Calculated properties

ZnGaInO4 (P2/m), vacancy–Li defect pair (V_O–Li_Zn), Ga and Zn ordered in rows, charge 0, spin 1/2, on the O site with 3 In and 1 Zn at a mean 2.12 Å, about Cs symmetry, nucleus: Li with 4 O at 1.91 to 2.00 Å, part of the defect, 3.93 Å from the atom with the most spin
functional: r2SCAN on HSE06 geometries
remark: this charge is never the stable one
⁷Li isotropic hyperfine coupling constant: -1.73 MHz
lithium-7 axial hyperfine parameter (A∥ − a_iso)/2: 0.69 MHz
⁷Li quadrupolar coupling constant C_Q: -0.17 MHz
integrated spin magnetization in the atom's Voronoi volume: 0.037 electrons